{"compound": "amorphous InGaZnO4 of low density (5.53 g/cm³)", "system": "Zn atom (bonded to 4 O at 1.89 to 2.03 Å), defect-free, quenched sample 3", "method": "r2SCAN meta-GGA", "remark": "such values missed their lab check; a learned potential made the glass", "C_Q(⁶⁷Zn) [MHz]": -19.8, "asymmetry parameter of the nuclear quadrupole interaction": 0.28}